With HSE06 hybrid DFT, we obtain for triclinic NaVBr4 [P-1] a sizes of the largest moments within atomic spheres (V) of 1.86 μB.